a vacant Si site near the interface between a SiO₂ overlayer and Si₀.₇₅Ge₀.₂₅(001) constrained to the in-plane lattice of Si (8.9 Å into Si₀.₇₅Ge₀.₂₅ from interface no. 2, site having 1 Ge and 3 Si atoms as bonding partners) was studied in HSE06 (remark: one site in one model; a nearby site is lower; a lower state of another sort isn't counted; not converged with the cell's size; this method missed its lab check), where its 0/-1 CTL relative to the Si₀.₇₅Ge₀.₂₅ VBM equals 0.48 eV, its trap depth below the Si₀.₇₅Ge₀.₂₅ conduction band edge, 0/-1 transition equals 0.44 eV, its defect level (0/-1) above E_V of a-SiO₂ equals 4.90 eV, its separation between the amorphous SiO₂ conduction-band edge and the 0/-1 trap level, E_C − E_t equals 2.57 eV, its -1/-2 CTL relative to the Si₀.₇₅Ge₀.₂₅ VBM equals 0.59 eV and its trap depth below the Si₀.₇₅Ge₀.₂₅ conduction band edge, -1/-2 transition equals 0.32 eV.
Within HISS, a Si vacancy near the interface of HfO2/SiO2 on Si0.75Ge0.25(001) strained to Si (1.7 Å into the Si0.75Ge0.25 from interface 1, the upper (001) face of Si0.75Ge0.25 against SiO2, at a site bonded to 1 Ge + 3 Si) (remark: one site in one model; one charge is only metastable; a nearby site is lower; a lower state of another sort isn't counted; includes a wider rearrangement of the stack; not converged with the cell's size; the same calculation in HSE06 missed its lab check) is found to have a -1/-2 CTL relative to the Si₀.₇₅Ge₀.₂₅ VBM of 1.22 eV.
V_Ge near the interface of Si₀.₇₅Ge₀.₂₅ grown pseudomorphically on Si(001) (3.4 Å into Si₀.₇₅Ge₀.₂₅ from interface no. 1, site having 2 Ge and 2 Si atoms as bonding partners) was studied in TASK (remark: one site in one model; includes a wider rearrangement of the stack; the same calculation in HSE06 missed its lab check), where its 0/-1 CTL relative to the Si₀.₇₅Ge₀.₂₅ VBM equals 0.28 eV and its -1/-2 CTL relative to the Si₀.₇₅Ge₀.₂₅ VBM equals 0.52 eV.